Computed values

According to r2SCAN+rVV10 shifted to the HSE06 gap, MnPS3 in C2/m has a photon energy at which the direct absorption coefficient reaches 1 μm⁻¹ of 3.05 eV, a calculated absorption onset relative to the band gap of 0.12 eV, a photon energy at which the direct absorption coefficient reaches 10 μm⁻¹ of 3.67 eV, an α at 589 nm (direct transitions only) of 0.00 per μm and an ideal solar cell efficiency for a 0.5 μm thick absorber with direct absorption only of 3.9 %.

According to r²SCAN, monoclinic zinc arsenate in P21/c, monoclinic has a pressure coefficient of the band gap dE_g/dP of 20.8 meV/GPa, a calculated band gap volume deformation potential of -1.38 eV, a calculated volume deformation potential of the minimum direct band gap of -2.00 eV and a bulk modulus of 66.1 GPa.

According to r2SCAN+U, triclinic BiMnVO5 in P-1, triclinic has an elastic tensor component C24 of 3.9 GPa, an elastic tensor component C25 of 3.6 GPa, an elastic tensor component C26 of 2.7 GPa, an elastic tensor component C34 of 1.5 GPa, an elastic tensor component C35 of -20.8 GPa and an elastic tensor component C36 of 10.2 GPa.

According to r²SCAN, Mg2Rh5Si2Sb in P4/mbm (remark: metallic, and in good metals electrons carry most of the heat) has a K/μ of 2.18, a v_l of 5.76 km s⁻¹, a S-wave velocity V_S of 3.08 km s⁻¹, an average sound speed v_avg of 3.44 km s⁻¹, a Debye characteristic temperature of 412 K and a κ_ph,min of 1.1 W/m-K.

At the r2SCAN+rVV10 level, monoclinic Os2NBr8 in C2/m, monoclinic shows a m_e* (DOS) of 5.0 m₀, an effective density of states in the conduction band at 300 K of 2.8e+20 per cm³, an energy offset of the next same-spin conduction band of 0.22 eV, a hole mass of 1.2 m₀, a m*_DOS,h of 5.1 m₀ and a hole effective density of states (Nv) at 300 K of 2.9e+20 per cm³.

According to r²SCAN, Ca2Ag3Ga4Al in P-4m2 has an unscreened Drude ħω_p of 5.95 eV, a smallest principal value of unscreened ħω_p of 5.08 eV, a lowest plasmon energy of 12.43 eV, a localized surface plasmon resonance quality factor −ε_1/ε_2 at 633 nm of 0.77, a solar absorptance at zero transmittance of 31 % and a fraction of daylight transmitted by a 10-nm-thick film of 39 %.

According to r²SCAN, tetragonal ErMo2Al4 in I4/mmm, tetragonal has a bulk modulus of 143 GPa.

At the r²SCAN level, hexagonal Ba7H12I2 in P-6, hexagonal shows an electron effective mass in the ab plane of 2.4 m₀ and a m_e*[001] of 0.78 m₀.